Computed values

amorphous Si3N4 with 4.3 NH2 and 4.3 NH per 100 Å² of surface, reaction [C5H9O2]* + Hf(NMe2)4 → NMe2* + [C5H9O2]Hf(NMe2)3 (Hf(NMe2)4 = tetrakis(dimethylamido)hafnium) at a full inhibitor layer of pivalic acid (bound by tBuCOOH + NH2* → C5H9O2* + NH3; 3.4 per nm²), less one molecule per cell,, 1.16 nm² cell / optB88-vdW//r²SCAN+rVV10 (remark: not checked against measurements; from a constrained structure, not a true saddle; its edge-sharing tetrahedra may be unusually reactive; one patch of a glass that a learned potential made; the slab has a lower form) / transition-state energy (relative to the separated reactants): 2.70 eV / activation barrier (from the adsorbed state): 3.77 eV
OH-terminated amorphous SiO2 (4.1 OH nm⁻²), reaction Ru(tmm)(CO)3 → Ru(tmm)(CO)2* + CO (Ru(tmm)(CO)3 = tricarbonyl(trimethylenemethane)ruthenium) at a full inhibitor layer of trimethoxy(phenyl)silane (bound by SiPh(OMe)3 + H* → SiC8H11O2* + CH4O; 2.1 per nm²), less one molecule per cell,, 1.45 nm² cell / r²SCAN+rVV10 (remark: not checked against measurements; an unconfirmed saddle; one patch of a glass that a learned potential made; the reference layer relaxed to a lower form; the slab has a lower form) / transition-state energy (relative to the separated reactants): 1.05 eV / activation barrier (from the adsorbed state): 1.83 eV / shift of the transition-state energy by the inhibitor (inhibited less uninhibited surface, each at its best site): 0.02 eV
bare (110) face of tungsten, reaction HfCl4 → HfCl3* + Cl* at a full inhibitor layer of methanethiol (bound by MeSH → CH3S* + ½ H2; 8.1 per nm²), less one molecule per cell,, 1.48 nm² cell / rev-vdW-DF2//r²SCAN+rVV10 (remark: not checked against measurements; a higher saddle may lie on the way; a lower path may exist; an unconfirmed saddle; other bonds change too; the inhibitors move aside, over an unknown barrier; the reference layer relaxed to a lower form) / transition-state energy (relative to the separated reactants): -0.46 eV / shift of the transition-state energy by the inhibitor (inhibited less uninhibited surface, each at its best site): 2.16 eV
OH-terminated amorphous Al2O3 (7.2 OH nm⁻²), reaction [C6H5O]* + MoO2Cl2 → Cl* + [C6H5O]MoO2Cl at a full inhibitor layer of phenol (bound by phenol + OH* → C6H5O* + H2O; 3.6 per nm²), less one molecule per cell,, 1.11 nm² cell / HSE06-D3(BJ)//r²SCAN+rVV10 (remark: not checked against measurements; one patch of a glass that a learned potential made; the slab has a lower form; the top may be a constrained point on the way into the layer) / transition-state energy (relative to the separated reactants): -0.18 eV
amorphous HfO2 with 6.7 OH per nm², reaction O-H* + HfCp(NMe2)3 → O-Hf(C5H5)(NMe2)2* + HNMe2 (HfCp(NMe2)3 = (cyclopentadienyl)tris(dimethylamido)hafnium) at a full inhibitor layer of 3-hexyne (bound by hexyne + H* → C6H11*; 2.5 per nm²), 1.19 nm² cell / optB88-vdW//r²SCAN+rVV10 (remark: not checked against measurements; a surface atom is drawn up, over an unknown barrier; an unconfirmed saddle; one patch of a glass that a learned potential made) / transition-state energy (relative to the separated reactants): 1.08 eV / activation barrier (from the adsorbed state): 2.10 eV / shift of the transition-state energy by the inhibitor (inhibited less uninhibited surface, each at its best site): 2.82 eV
bare (0001) face of ruthenium, reaction Ru(EtCp)2 → C14H17Ru* + H* (by C-H scission; Ru(EtCp)2 = bis(ethylcyclopentadienyl)ruthenium) at a full inhibitor layer of aniline (bound by aniline → C6H6N* + ½ H2; 1.9 per nm²), 1.57 nm² cell / r²SCAN+rVV10 (remark: not checked against measurements) / transition-state energy (relative to the separated reactants): -0.77 eV / activation barrier (from the adsorbed state): 0.27 eV / shift of the transition-state energy by the inhibitor (inhibited less uninhibited surface, each at its best site): 1.53 eV / reaction energy (from the separated reactants to the adsorbed products): -1.58 eV
bare TiN(100), reaction [C6H13S]* + MoCl5 → Cl* + [C6H13S]MoCl4 at a full inhibitor layer of hexanethiol (bound by HexSH → C6H13S* + ½ H2; 5.6 per nm²), 1.78 nm² cell / rev-vdW-DF2//r²SCAN+rVV10 (remark: not checked against measurements; a higher saddle may lie on the way; from a constrained structure, not a true saddle) / transition-state energy (relative to the separated reactants): 2.09 eV
bare (111) face of copper, reaction [C2F3O2]* + Ru(tmm)(CO)3 → [C2F3O2]Ru(tmm)(CO)2* + CO (Ru(tmm)(CO)3 = tricarbonyl(trimethylenemethane)ruthenium) at a full inhibitor layer of CF3COOH (bound by CF3COOH → C2O2F3* + ½ H2; 6.1 per nm²), 1.48 nm² cell / r²SCAN+rVV10 (remark: not checked against measurements; a higher saddle may lie on the way; a spectator ligand has slipped on or left its metal) / transition-state energy (relative to the separated reactants): 2.43 eV / activation barrier (from the adsorbed state): 2.77 eV
vitreous Hf2Si2O5N2, reaction Si-O + H2O → Si-OH + H-O of one molecule with one Si-O bond, at one 1.62 Å bond picked for a low transition state and for a low product, with the attacked Si bonded to 3 O and 1 N, and the leaving O to 2 Si at an angle of 132° to the bond / r²SCAN+rVV10 (remark: barely checked against measurements; a learned potential made the glass; other bonds change too; probably about 0.2 eV too low, to judge by coupled cluster on molecules; the search is unsure in glasses with a metal; includes a lasting rearrangement of the glass) / transition-state energy (relative to the free gas and the empty glass): 0.20 eV